ZnTeMoO6 (P21212), sheet, 1 layer; TM; electron affinity: 4.6 eV
Cr1 Ni5 (10-10) surface (#189), 7.4 Å thick layer; DFT (PBEsol); calculated band gap: 0.0 eV
F1 Nb1 O3 Rb2, (100) slab, ca. 10 Å thick, outermost rubidium exchanged for sodium; DFT (PBEsol); mean distance to the nearest neighbour: 2.144 Å; height between the outermost atoms: 8.517 Å; distance from a replaced site to the nearest atom of the rest of the film: 2.274 Å
Ag1 Cu1 Y3 Zn1 (#139); HSE06 hybrid DFT; calculated band gap: 0.0 eV
Hf2 S3 Se5 Zr2 (#1), bromine-on-selenium substitution ($\mathrm{Br_{Se}}$) (site 4 of 5), 1 in every 10 substituted; HSE06+D3(BJ); calculated widest gap near the Fermi level: 0.727 eV; calculated gap between filled and empty levels: 0.000 eV
Cu2 La1 Y1 (110) surface (#225), 9.9 Å thick layer; HSE06 hybrid DFT (remark: doubtful: it includes the strain energy of another functional's geometry); surface energy: 0.9 J/m2
cesium tetrabromogallate (CsGaBr$_{4}$) (#62), (100) facet, 18.2 Å thick layer; HSE12; calculated band gap: 5.1 eV
LaHfNbN3 (P21/m), (100) surface, 11.1 Å film; HSE06 hybrid DFT (remark: doubtful: it includes the strain energy of another functional's geometry); surface energy: 2.2 J/m2
Co2 Mn1 Ni4 (#8); DFT (PBEsol); net moment: 0.7 μB/atom
Cu2 Sn1 Te3 (#8); r2SCAN meta-GGA; volume: 29 Å³/atom
Mo3 Rb1 Se3 (0001) surface (#176), 11.2 Å thick layer; r2SCAN meta-GGA; work function: 4.3 eV
SrCuGa2Al (I-4m2), Au substituting for Cu, 1 in 5; r2SCAN meta-GGA; lattice constant a: 4.262 Å; lattice constant c: 10.96 Å; mean distance from the doped site to its 4 nearest neighbours: 2.663 Å; change in volume per atom: 1.019 %
ordered Ta$_{0.2}$Nb$_{0.8}$Mo (#123), neutral niobium on the tantalum site ($\mathrm{Nb_{Ta}}$), supercell of 40 atoms; BEEF-vdW; density of states within about 0.4 eV of the Fermi level: 0.741 states/eV per atom
Ba2 In4 Ir1 Pd1 (010) surface (#38), 11.3 Å thick layer; SCAN+rVV10; density of states within about 0.2 eV of the Fermi level: 0.580 states/eV per atom
aluminum diboride (AlB$_{2}$) (#191), (11-20) facet, 7.5 Å thick layer; r2SCAN meta-GGA; mean distance to the nearest neighbour: 1.903 Å; distance between the film's outermost nuclei: 6.380 Å; shortest distance between two atoms: 1.646 Å
Ta4AlC3 (P63/mmc), La substituting for Ta (6-fold site), 12.5% La; HSE06 hybrid DFT; density of states within about 0.4 eV of the Fermi level: 0.208 states/eV per atom